Calculated properties

r²SCAN predicts that BaTiO$_3$ (space group No. 99) (tetragonal perovskite structure, in shear on (010) along [001], other stresses relaxed) (remark: in r2SCAN the structure is unstable, or nearly so, even before it's strained) has a separation of the titanium–oxygen neighbours most extended by the load when sheared to 10.5% strain of 2.459 angstrom, a separation of the titanium–oxygen neighbours most extended by the load when sheared to 12.2% strain of 2.555 angstrom, a separation of the titanium–oxygen neighbours most extended by the load when sheared to 14% strain of 2.666 angstrom, a separation of the titanium–oxygen neighbours most extended by the load when sheared to 14.8% strain of 2.723 angstrom, a separation of the titanium–oxygen neighbours most extended by the load when sheared to 15.8% strain of 2.803 angstrom and a separation of the titanium–oxygen neighbours most extended by the load when sheared to 17.5% strain of 2.989 angstrom.
r²SCAN predicts that SrTiO$_3$ (space group No. 221) (cubic perovskite structure, in tension along [100], other stresses relaxed) (remark: in r2SCAN the structure is unstable, or nearly so, even before it's strained) has a Ti-O bond length (most elongated bond of this type) under a tensile strain of 12.5% of 2.197 angstrom, a Ti-O bond length (most elongated bond of this type) under a tensile strain of 15% of 2.246 angstrom, a Ti-O bond length (most elongated bond of this type) under a tensile strain of 17.5% of 2.295 angstrom, a Ti-O bond length (most elongated bond of this type) under a tensile strain of 20% of 2.344 angstrom, a Ti-O bond length (most elongated bond of this type) under a tensile strain of 22.5% of 2.393 angstrom and a Ti-O bond length (most elongated bond of this type) under a tensile strain of 25% of 2.442 angstrom.